Calculated properties

When Hf3Te2Se4 (Pm) is calculated with r2SCAN+D3(BJ), the enthalpy of mixing ΔH$_{mix}$ from the R$\bar{3}$m end members HfSe$_2$ and HfTe$_2$ is 9.963 meV atom⁻¹. When Hf6Te7Se5 (Pm) is calculated with GAM (remark: doubtful: it includes the strain energy of another functional's geometry), the enthalpy of mixing ΔH$_{mix}$ from the R$\bar{3}$m end members HfSe$_2$ and HfTe$_2$ is 4.760 meV atom⁻¹.